HSE06 on r2SCAN geometries run on amorphous InGaZnO₄ cooled from the melt at 3 K/ps, Ga atom (bonded to 4 O at 1.79 to 1.88 Å), defect-free quenched configuration #7 (remark: such values missed their lab check; a learned potential made the glass) finished: nuclear quadrupole coupling constant C_Q of ⁷¹Ga = -18.5 MHz